Q: What does DFT (r2SCAN) give for MnFeGe [P-3m1]?
A: The electrons per atom (filled shells, Mn 3d) is 5.7, the band centre from the Fermi level (filled shells, Mn 3d) is -3.09 eV, the electrons per atom (filled shells, Fe 3d) is 6.9, the band centre from the Fermi level (filled shells, Fe 3d) is -2.34 eV, the electrons per atom (filled shells, Ge 4s) is 1.5 and the band centre from the Fermi level (filled shells, Ge 4s) is -9.83 eV.

Task: estimate the DFT (r2SCAN) result for ScPd7Au4 [P-1].
Answer: electrons per atom (filled shells, Sc 3d) 1.6, band centre from the Fermi level (filled shells, Sc 3d) -2.92 eV, electrons per atom (filled shells, Pd 4d) 9.4, band centre from the Fermi level (filled shells, Pd 4d) -2.40 eV, electrons per atom (filled shells, Au 5d) 9.7 and band centre from the Fermi level (filled shells, Au 5d) -4.27 eV